Computed values

- rhombohedral SrBr$_{2}$ (#166): r²SCAN+rVV10 effective mass of electrons 0.35 m₀